Pd3Ag3Au2 (space group Pmmm), 197Au Mössbauer spectrum; DFT (r2SCAN); Mössbauer quadrupole splitting of gold: 0.56 mm/s; principal EFG component V_zz at the Au site: 4.75 ×10²¹ V/m²; Au quadrupolar asymmetry parameter η_Q: 0.82
Au1 La1 Pd1 Sn2 (space group P2_1/m), 197Au Mössbauer spectrum; DFT (r2SCAN); Mössbauer quadrupole splitting of gold: -0.41 mm/s; principal EFG component V_zz at the Au site: -3.88 ×10²¹ V/m²; Au quadrupolar asymmetry parameter η_Q: 0.04
Ir1 Ni2 Zn1 (space group Pmm2), 193Ir Mössbauer spectrum; DFT (r2SCAN); Mössbauer quadrupole splitting of iridium: -0.15 mm/s; principal EFG component V_zz at the Ir site: -0.98 ×10²¹ V/m²; Ir quadrupolar asymmetry parameter η_Q: 0.18
Au1 Cu1 O2 (space group C2/m), 197Au Mössbauer spectrum; DFT (r2SCAN); Mössbauer quadrupole splitting of gold: -2.97 mm/s; principal EFG component V_zz at the Au site: -27.5 ×10²¹ V/m²; Au quadrupolar asymmetry parameter η_Q: 0.35
C9H21AuBr5P (space group Cc), 197Au Mössbauer spectrum; r²SCAN+rVV10; Mössbauer quadrupole splitting of gold: 1.73 mm/s; principal EFG component V_zz at the Au site: 16.3 ×10²¹ V/m²; Au quadrupolar asymmetry parameter η_Q: 0.12
Cr2 Ir1 V8 (space group C2/m), 193Ir Mössbauer spectrum; DFT (r2SCAN); Mössbauer quadrupole splitting of iridium: 0.83 mm/s; principal EFG component V_zz at the Ir site: 5.22 ×10²¹ V/m²; Ir quadrupolar asymmetry parameter η_Q: 0.43
Au1 N1 Ti1 V2 (space group P4/mmm), 197Au Mössbauer spectrum; DFT (r2SCAN); Mössbauer quadrupole splitting of gold: 0.18 mm/s; principal EFG component V_zz at the Au site: 1.73 ×10²¹ V/m²; Au quadrupolar asymmetry parameter η_Q: 0.22
Ir1 Pt1 Ru1 V1 (space group Pmmm), 193Ir Mössbauer spectrum; DFT (r2SCAN); Mössbauer quadrupole splitting of iridium: 0.81 mm/s; principal EFG component V_zz at the Ir site: 5.03 ×10²¹ V/m²; Ir quadrupolar asymmetry parameter η_Q: 0.54